Calculated properties

InBNSb [R3m] | MACE-MPA-0 (machine-learned potential) | softest optical mode frequency at q = 0 (negative if unstable) 65.16 cm-1